compound; space group; functional; E_form [eV atom⁻¹]; lab value
Cr1 Gd1 O3; Cmcm, No. 63; r2SCAN+U; -3.1; -
F6 K1 P1; P-3m1, No. 164; r2SCAN+rVV10; -3.0; F6 K1 P1 (phase not stated): formation enthalpy = -2350.6 kJ/mol
Cd1 F2 Mn1 O1; Cc, No. 9; r2SCAN+U; -2.3; -
SrPd2B2C; I4/mmm; r2SCAN; -0.4; -